Simulation summary

MgCoB2O5 [P-1] was studied in r2SCAN+U, where its calculated E_g (direct) equals 3.66 eV. Within r2SCAN, CaCu3Fe4O12 [Im-3] is found to have an atomic volume of 9 Å^3/atom.